Calculated properties

Li2ScInS4 (space group #17)
functional: r²SCAN
calculated energy band gap: 3.14 eV

Mn2FeCoC4 (space group #82)
functional: BEEF-vdW
calculated energy band gap: 0.00 eV

Mg2CdSnSe4 (space group Pmmm)
functional: HSE06
calculated energy band gap: 0.00 eV

In3Ga2Sb5 (space group #119)
functional: M06
calculated energy band gap: 0.20 eV

W2MnPd9 (space group #123)
functional: LDA
calculated energy band gap: 0.00 eV

Ru2MoNiAl4 (space group #99)
functional: mTASK
calculated energy band gap: 0.00 eV

CsCu2P (space group #141), at 0.5 GPa
functional: B3PW91
calculated energy band gap: 2.10 eV

Ca2Au2GaSn3 (space group Cm), at 0.5 GPa
functional: HSE12s
calculated energy band gap: 0.00 eV

CsAuS2O8 (space group #2), using the RbAuS2O8 cell parameters
functional: HSE06
calculated energy band gap: 3.59 eV

GaAlPAs (space group #25)
functional: HSE06
calculated energy band gap: 1.90 eV

Ta2SnO6 (space group C2/c), at 10 GPa
functional: RS-DDH
calculated energy band gap: 3.15 eV

BaPb (space group #194)
functional: PBEsol
calculated energy band gap: 0.00 eV